Computed values

At the r2SCAN+rVV10 level, monoclinic CsCu4Se4 (space group No. 11) shows a formation energy of -0.42 eV/atom.

According to DFT-PBEsol, orthorhombic Na2RaCdSb2 (space group No. 26) has a calculated band gap of 0.00 eV.

According to a test of r2SCAN's magnetic order (no splitting calculated), monoclinic SrCaMnN3 (space group No. 9) has a mean altermagnetic splitting in HSE06 of 0.000 eV.

At the r2SCAN+rVV10 level, hexagonal CaIn2Sb2 (space group No. 194) shows a magnetic moment of 0.00 μB/atom.

According to DFT-PBE, rhombohedral Mn2VCl6 (space group No. 148) has a magnetic moment of 0.78 μB/atom.

At the r2SCAN+U level, monoclinic Li2CaTiO4 (space group No. 7) shows a formation energy of -2.92 eV/atom.

At the hybrid DFT (HSE06) level, monoclinic LiY2PO6 (space group No. 14) shows a calculated band gap of 7.03 eV.

According to r2SCAN+rVV10, Tl2Cd3Se4 (space group P-4m2) has a magnetic moment of 0.00 μB/atom.

At the the RPA on formation and cohesion (on PBEsol's orbitals) level, tetragonal LaPd2As2 (space group No. 139) (remark: from grey As) shows a formation energy by the RPA of -0.95 eV per atom.

According to r2SCAN+U, triclinic CaUMoO6 (space group No. 2) has a calculated least direct gap of 1.02 eV.

According to DFT-PBE, orthorhombic Ca2VN3 (space group No. 36) has a formation energy of -1.15 eV/atom.

According to r2SCAN+U+rVV10, monoclinic TiMoBr2Cl4 (space group No. 5) has a density of 3.56 g/cm³ and an energy above competing phases of 13 meV/atom.